Calculated properties

Compound	Symmetry	Case	Functional	Remark	Result
initially bare TiN(100) surface with N replaced by 3 F (1.4 per nm²)	-	recoil ejection of F from the surface, 9.946 eV primary knock-on atom F, 2.01 Å deeper than the outermost atom, 5 F–Ti bonds to the slab, directed along the normal toward vacuum, 0.71 nm² cell, 0 K, one simulation	r2SCAN molecular dynamics	-	potential energy change ΔV at 50.36 fs along the trajectory 5.59 eV; potential energy change ΔV at 60.09 fs along the trajectory 6.66 eV; potential energy change ΔV at 72.62 fs along the trajectory 7.28 eV
t-phase HfO2 (P42/nmc) with 6.25% Ba (cation-site basis) and 3.12% compensating O vacancies (O-site basis)	-	-2% biaxial strain relative to the polar phase's (001) plane, lowest-energy orientation for this phase, one Hf30Ba2O62 SQS cell	r2SCAN+rVV10	this method missed its lab check; the tetragonal cell is distorted, and is tetragonal only on average	energy relative to the polar orthorhombic Pca2_1 film 11.5 meV per formula unit
AlN(0001), with NH2 on three in four of the top Al atoms and NH3 on the rest, then modified (NH2 replaced by F: 1.0 per nm²)	-	recoil ejection of AlF from the surface, 15.69 eV kick of the AlF group as a whole away from the surface along its normal, attached through 3 Al-N bonds, Al 2.52 Å below the topmost atom, 1.00 nm² cell at 0 K, one trajectory, fragment = kicked atoms with any co-departing ligands, minus dropped ones	r2SCAN molecular dynamics	may be off, as the trajectory didn't conserve energy well	peak force opposing the fragment's departure 7.70 eV/Å; upward displacement of the departing fragment at the peak retarding force 1.20 Å
P–O bond cleavage in PO(OH)2-OSi(OH)3 (a cluster model of phosphosilicate glass) by HF in aqueous solution	-	3 additional explicit water molecules, 1 M etchant, associative mechanism	r2SCAN-D4/SMD//B3LYP-D4	this method missed its lab check	log10 of the Eyring rate constant per bond (s⁻¹) at 25 °C and 1 M etchant -6.9
a-GaZnO (Ga:Zn = 1:5)	-	O atom (bonded to 1 Ga and 3 Zn; 2.95 Å from the defect) at an O vacancy (charge 0; the missing O was bonded to 4 Zn; nearest metals Zn at 1.5 Å, Zn at 1.8 Å, Zn at 1.9 Å, Zn at 2.5 Å and Zn at 3.3 Å)	r²SCAN	not checked against measurements; a learned potential made the glass; with the core hole its sign may differ	ΔE_B(O 1s, initial state) with respect to the pristine-film O average 0.31 eV; initial-state ΔBE(O 1s) vs. the same atom without the defect 0.17 eV
aqueous Si(SiH3)3–Br + F⁻ reaction (Si–Br scission, cluster model of Si after halogen etching)	-	3 additional explicit water molecules, 1 M etchant, associative mechanism	PBE0-D3(BJ)/SMD//B3LYP-D4	this method missed its lab check; the change with temperature is unreliable; rough, as its top isn't a saddle	log10 of the Eyring rate constant per bond (s⁻¹) at 80 °C and 1 M etchant 5.5
gas-phase ligand exchange between MoO2(CH3)Br and Al(CH3)3 to form MoO2(CH3)2 and Al(CH3)2Br	-	-	ωB97M-V//ωB97X-D3(BJ)	not checked against measurements	Δ_rH(298 K) -30.4 kJ mol⁻¹; Gibbs free energy of reaction at 100 °C and 1 bar -31.2 kJ mol⁻¹; Gibbs free energy of reaction at 200 °C and 1 bar -31.4 kJ mol⁻¹; Gibbs free energy of reaction at 300 °C and 1 bar -31.7 kJ mol⁻¹; Gibbs free energy of reaction at 400 °C and 1 bar -32.0 kJ mol⁻¹
layered hexagonal (held flat) AlN with Y on 33.3% of the cation sites	-	clamped to the wurtzite phase's (0001) plane at +2% biaxial strain, one quasi-random Al32Y16N48 cell	HSE06 on r2SCAN+rVV10 geometries	not checked against measurements	valence band offset (this phase's VBM minus the wurtzite film's, aligned on the anions) 0.90 eV; lowest unoccupied level with respect to that of the wurtzite film, using the anions for alignment -0.35 eV
otherwise H-passivated (110) surface of Si	-	band of the Si-H stretch of SiH bonded to Ge and two Si (one mode per cell) at the reacting site after the step PH3(g) → PH2* + H* (at two bonded surface atoms (bare Ge and bare Ge)), cell area 1.3 nm²	PBEsol	not checked against measurements; the product may have lower forms; rough, from few k-points	IR band intensity per simulation cell (sum over both field directions parallel to the surface) 88 km/mol
the first intermediate in the aqueous cleavage of the Si-O bond of Si(CF3)(OH)2-OSiH3 (a cluster model of a low-k film or a silane's monolayer) by water (helped by H3PO4)	-	3 further explicit waters, etchant at 1 mol/L, associative path; at this point: adduct	B3LYP-D4/C-PCM	-	Si–O_LG distance (LG: leaving group) 1.629 Å
reaction of Al(CH3)(NH2)Cl with NH3 to form Al(NH2)2Cl and CH4 in the gas phase	-	-	ωB97M-V//ωB97X-D3(BJ)	this method missed its lab check on activation energies	enthalpy of activation at 298 K (singlet pathway, from separated reactants) 35.2 kJ mol⁻¹
initially bare α-Al2O3(0001), then modified (added HCl: 0.7 per nm²)	-	recoil ejection of Cl from the surface, kick along the outward normal to the Cl atom, which has 1 Cl-Al bond to the surface and is outermost, 1.37 nm² cell at 0 K	r2SCAN+rVV10 on r2SCAN geometries	not checked against measurements	rigid dissociation energy for loss of neutral Cl (no atoms relaxed) 5.64 eV
4H-SiC	P63mc	O on C's site, 4H polytype, hexagonal (h) C site, charge +2	r2SCAN + T-matrix	not checked against measurements; the defect's scattering is probably a little low; a charged defect's resonance can depend on the cell's size	minimum resonant phonon-scattering frequency, sharp or broad, from the phase shifts δ(ω) 5.6 THz
(2×1)-reconstructed Ge(100) surface with one Ge–OH and one Ge–H per dimer, all Ge–OH on the same side of the row	-	Al atom (in C4H10AlO; bonded to O and C, and to 2 O of the surface) of the adsorbed product of the step O-H* + AlMe2(OiPr) → O-AlMe(OiPr)* + CH4, 0.78 nm⁻² coverage	r2SCAN+rVV10	the product may have lower forms	Al-O bond distance 1.73 Å; Al-C bond distance 1.95 Å; minimum adsorbate–substrate bond length d(Al–O) 1.75 Å; distance from Al to the farthest surface O atom bonded to it 1.93 Å; height z (z = 0 at the top heavy atom of the adsorbate-free surface) 0.9 Å
atomic Ta on a single ZrS2 sheet (1T polytype, isolated adatom)	-	-	r2SCAN+rVV10	this method missed its lab check on metal adatoms	E_ads (vs. isolated atom, negative = bound) -5.803 eV
a-InGaO (In:Ga = 2:1)	-	O atom (bonded to 3 In and 1 Ga; to 2 In and 1 Ga without the defect; 2.71 Å from the defect) at an O vacancy with one H 2.6 Å away (charge -1; as H on metal; the missing O was bonded to 3 In and 1 Ga; the metals nearest to the vacant site are In at 1.7 Å, Ga at 2.2 Å, In at 2.2 Å, Ga at 2.5 Å and Ga at 3.5 Å)	r²SCAN	not checked against measurements; a learned potential made the glass; metals trap two of the electrons, and in HSE06 such forms are almost never as stable as charge +1; without the cell's charged background, about 0.2 eV higher per unit of positive charge; with the core hole its sign may differ	ΔE_B(O 1s, initial state) with respect to the pristine-film O average -0.13 eV; initial-state ΔBE(O 1s) vs. the same atom without the defect 0.23 eV